First-principles data

When SiMe2(NMe2)2 adsorbed on α-cristobalite SiO2(101) with 4.9 Si-CH3 per nm² (coverage 0.61 per nm², intact) is calculated with HSE06-D3//r2SCAN+rVV10 (remark: not checked against measurements), the adsorption energy (negative if bound) is -0.52 eV.
When HNMe2 adsorbed on Si(111), with one Cl on each top Si atom (coverage 0.87 per nm², intact) is calculated with r2SCAN+rVV10 (remark: not checked against measurements), the adsorption energy (negative if bound) is -0.26 eV.